At the r2SCAN meta-GGA level, bromine trapped by the silicon vacancy in TiSi (#62) (Br adjacent to 5 Ti and 2 Si) shows a closest Br-Ti contact of 2.32 Å, a closest Br-Si contact of 2.88 Å and an off-center displacement of Br from the vacancy at the nearest ideal Si site of 0.59 Å.